formula	space group	system	method	remark	result	experiment
HfNbRu2N4	P3m1	-	r2SCAN+rVV10	-	DOS near EF (about ±0.2 eV) 0.381 states/eV per atom	-
intermetallic Pt4Mg3In5	P-43m	-	HSE	-	ΔHf -0.67 eV atom⁻¹	-
intermetallic HfMnAu4	C2/m	shear strain of +1.5% between the [010] and [100] directions	GGA-PBEsol	-	DOS near EF (about ±0.2 eV) 0.380 states/eV per atom; spin polarization around the Fermi energy 32.12 %; largest atomic spin magnetic moment 4.012 μ_B; strain energy per atom 0.964 meV per atom; shear stress component 1.203 GPa	-
In2Ga2S3Se	Cm	-	SevenNet-0+D3(BJ) (machine-learned potential)	-	ΔHf -0.62 eV atom⁻¹	-
TlInS2-II	-	-	GGA-PBEsol	without LO-TO splitting	maximum zone-center phonon frequency (no LO-TO splitting) 268 cm-1	-
intermetallic Sr2Sn	Fm-3m	at a pressure of 4 GPa	r2SCANh	-	calculated minimum direct energy gap 0.932 eV	-
titanium vanadium carbide (TiV5C3)	R3	-	SevenNet-0 (machine-learned potential)	-	ΔHf -0.52 eV atom⁻¹	-
lutetium carbide (Lu3C)	Immm	-	GGA-PBEsol	-	bulk modulus K 68 GPa	-
rubidium yttrium oxide (RbYO2)	R-3m	lattice fixed to that of RbLaO2	WC	-	calculated minimum direct energy gap 3.052 eV	-
intermetallic ZrCdAg2	I-4m2	-	HSE	-	calculated bandgap 0.00 eV	-
titanium telluride (TiTe2)	R-3m	-	r2SCAN+D3(BJ)	-	lattice parameter a 3.755 Å; c-axis length 20.63 Å; mass per unit volume 5.995 g cm⁻³; mean nearest-neighbour distance 2.763 Å	TiTe2 (CdI2 type, P-3m1): density = 6.26 g/cm³ (X-ray diffraction)
zinc gallium oxide (Zn2Ga2O5)	R3m	lattice fixed to that of Cd2Ga2O5	GGA-PBEsol	-	min. optical phonon freq. at Γ (imag. as negative) 58.37 cm-1	-